At the r²SCAN level, Se incorporated on the I sublattice in hexagonal ILa5Sn3 (space group P63/mcm) (substituted fraction x = 1/4) shows a ΔE_sub of -1.72 eV.

According to HSE06, the monoclinic Ba2MgSr8(001) surface (space group C2/m) (8.7 Å thick film) has a theoretical electronic band gap of 0.00 eV.

According to rev-vdW-DF2, tetragonal Al2Ga8IrRh (space group I422) (remark: doubtful: it includes the strain energy of another functional's geometry) has a formation energy per atom of -0.31 eV atom⁻¹.

According to r²SCAN+rVV10, a sheet of α-SnSe (space group Pnma) (3 layers) has an electron band mass of 0.18 m_e.

According to HSE06, Cd incorporated on the Ag sublattice in trigonal Ag2F6Ti (space group P-31m) (substituted fraction x = 1/6) has a theoretical widest band gap in the vicinity of the Fermi level of 3.611 eV and a theoretical occupied-unoccupied gap of 0.000 eV.

At the r²SCAN+SOC level, the orthorhombic GeLa3Pd3(010) surface (space group Imm2) (8.6 Å thick film) shows a WF of 3.23 eV.

At the HISS level, the tetragonal CaY2Zn2(101) surface (space group P4/mbm) (11.8 Å thick film) shows a DOS near EF (about ±0.2 eV) of 0.809 states/eV per atom.

According to PBEsol, tetragonal AlPd3 (space group I4/mcm) has a second-order elastic constant C33 of 243.1 GPa, a second-order elastic constant C44 of 67.02 GPa, a Poisson's ratio (Voigt–Reuss–Hill average) of 0.377, a polycrystalline longitudinal sound velocity of 5.013 km/s, a S-wave velocity of the polycrystalline material of 2.230 km/s and a ΘD (elastic) of 308.7 K.

At the r²SCAN+rVV10+SOC level, a neutral B vacancy in La3Rh9B2Ge (space group P-3m1) (30-atom cell) shows a DOS near EF (about ±0.4 eV) of 0.705 states/eV per atom.

According to r²SCAN, the tetragonal AuIr2Si2(101) surface (space group I4/mmm) (10.4 Å thick film) has a WF of 4.60 eV.

At the r²SCAN level, tetragonal ordered In0.4Al0.6Sb (space group I-4m2) shows a theoretical widest band gap in the vicinity of the Fermi level of 1.114 eV and a theoretical occupied-unoccupied gap of 1.114 eV.

According to HSE06, neutral interstitial Cu in rhombohedral Cl6RbTl2Y (space group R3) (30-atom supercell, elemental reference states) (remark: doubtful: it includes the strain energy of another functional's geometry) has a ΔEf of 2.55 eV.